Crystal & Symmetry & Case & Method & Remark & Initial-state shift in Zn 2p core-electron binding energy (ΔCEBE) from its perfect-crystal value, for a single atom 1.2 Å from the defect center [eV] & Initial-state shift in Zn 2p core-electron binding energy (ΔCEBE) from its perfect-crystal value, for a single atom 2.0 Å from the defect center [eV] & ΔE$_B$(Zn 2p) relative to the perfect crystal (initial state, mean of 2 atoms 2.8 Å from the defect centre) [eV] & ΔE$_B$(Zn 2p) relative to the perfect crystal (initial state, mean of 2 atoms 2.9 Å from the defect centre) [eV] & Initial-state shift in Zn 2p core-electron binding energy (ΔCEBE) from its perfect-crystal value, for a single atom 3.7 Å from the defect center [eV] \\
\hline
wurtzite OZn & #186 & O vacancy defect next to a substitutional S impurity at the O site, charge 0 & r²SCAN & such values missed their lab check, which had only other elements & 1.50 & 0.93 & 0.49 & 1.03 & 0.47 \\